Computed values

formula & space group & functional & result \\
\hline
orthorhombic MoPt$_2$Si$_3$ & No. 26 & r2SCAN & mass density 10.73 g/cm3; energy relative to competing phases -13 meV/atom; crystal binding energy relative to isolated atoms 5.81 eV atom⁻¹; DOS at the Fermi level 0.18 per eV per atom \\
rhombohedral TiV$_3$O$_6$ & No. 146 & r2SCAN+U & mass density 4.80 g/cm3; energy relative to competing phases -2 meV/atom \\